Calculated properties

Crystal; Symmetry; Case; Method; Remark; Result
TaTi2Si2C5; P3m1, no. 156; -; WC; -; formation energy per atom -0.1 eV/atom
AuNa2AsS4; Pmn21, no. 31; -; r²SCAN; -; volume per atom 23 A^3/atom
PbGe3Se2Te2; Fmm2, no. 42; -; PET-OMat-S (machine-learned potential); -; formation energy per atom -0.2 eV/atom
MgMnIn4Se8; R3m, no. 160; -; GGA-PBEsol; not the ground state; "lattice parameter a 7.983 angstrom; length of lattice vector c 19.30 angstrom; ρ_calc 5.473 g cm⁻³; mean nearest-neighbor separation 2.632 angstrom"
IrCu3; C2/m, no. 12; under biaxial strain of +2% in the (001) plane; r²SCAN; -; "longest Cu bond length in the first coordination shell 2.720 angstrom; out-of-plane strain normal to (001) -2.966 %"
UCoP2; P4/nmm, no. 129; +1% [001] uniaxial strain; GGA-PBEsol; -; volume per atom 15 A^3/atom
Y5NiTe4; I4/m, no. 87; -; HSE; -; calculated energy band gap 0.0 eV
UFeGa5; P4/mmm, no. 123; +3% [110] uniaxial strain; GGA-PBEsol; doubtful; volume per atom 17 A^3/atom